First-principles data

the reaction Al(CH3)2* + WCl6* → Al(CH3)2Cl* + WCl5* on W(110) by optB88-vdW//rev-vdW-DF2 (remark: the same calculation in rev-vdW-DF2 missed its lab check; no saddle was found on the path; further bonds break past the saddle; the top lies below the separated reactants or products) → energy of the proposed path's top above the separately adsorbed reactants -0.09 eV